First-principles data

formula; system; method; remark; result
clean (110) surface of molybdenum; inhibitor layer of p-toluidine (bound by toluidine → C7H8N* + ½ H2), 1.54 nm² supercell; RPBE//r2SCAN+rVV10; r2SCAN+rVV10 missed its lab check on layers' densities and losses; "reaction energy per added molecule (from 0 to 0.7 per nm²) -1.18 eV; reaction energy per added molecule (from 0.7 to 1.3 per nm²) -0.73 eV; reaction energy per added molecule (from 1.3 to 2 per nm²) 0.28 eV; reaction energy per added molecule (from 2 to 2.6 per nm²) 1.95 eV"
pristine (111) facet of Cu; ordered monolayer of the phosphonic acid C4H11O3P (R-PO(OH)2 → RPO3H* + ½ H2, R = butyl); r2SCAN+rVV10 on rev-vdW-DF2 geometries; "not checked against measurements; a small difference, which magnifies errors"; "reaction energy per added molecule (on going from 3.64 to 4.55 per nm², negative if favourable) -2.0 eV; reaction energy per added molecule (on going from 4.55 to 5.21 per nm², negative if favourable) -1.6 eV"
clean alpha-Al2O3 (0001); ordered monolayer of the amine C6H7N (R-NH2 → RNH2*, R = phenyl); BEEF-vdW on rev-vdW-DF2 geometries; "not checked against measurements; a small difference, which magnifies errors"; "reaction energy per added molecule (on going from 2.56 to 3.41 per nm², negative if favourable) -1.6 eV; reaction energy per added molecule (on going from 3.41 to 5.11 per nm², negative if favourable) 0.3 eV"
clean (110) surface of tungsten; inhibitor layer of pinacolborane (bound by HBpin → BC6H12O2* + ½ H2), 1.48 nm² supercell; r2SCAN+rVV10; "this method missed its lab check on layers' densities and losses; this form may be reached only by further steps"; "reaction energy per added molecule (from 0 to 0.7 per nm²) -2.27 eV; reaction energy per added molecule (from 0.7 to 1.3 per nm²) -2.36 eV; reaction energy per added molecule (from 1.3 to 2 per nm²) -2.13 eV; reaction energy per added molecule (from 2 to 2.7 per nm²) -1.11 eV"
amorphous HfO2 surface bearing 6.7 OH groups per nm²; inhibitor layer of pinacolborane (bound by HBpin + H* → BC6H12O2* + H2), 1.19 nm² supercell; r2SCAN+rVV10; "this method missed its lab check on layers' densities and losses; one patch of a glass that a learned potential made; sensitive to the site; the full layer is bonded otherwise than a lone molecule"; "reaction energy per added molecule (from 2.5 to 3.3 per nm²) -1.04 eV; reaction energy per added molecule (from 3.3 to 4.2 per nm²) 1.15 eV"
methyl-functionalized amorphous SiO2 (model of SiOCH) with 2.8 Si-CH3/nm² and 1.4 OH/nm²; inhibitor layer of 1,3-dimethylimidazol-2-ylidene (bound by IMe + H* → C5H9N2*), 1.45 nm² supercell; r2SCAN+rVV10; "this method missed its lab check on layers' densities and losses; one more molecule would fit; one patch of a glass that a learned potential made; the slab may have a lower form; this layer may not form"; "reaction energy per added molecule (from 0 to 0.7 per nm²) -1.60 eV; reaction energy per added molecule (from 0.7 to 1.4 per nm²) -0.90 eV"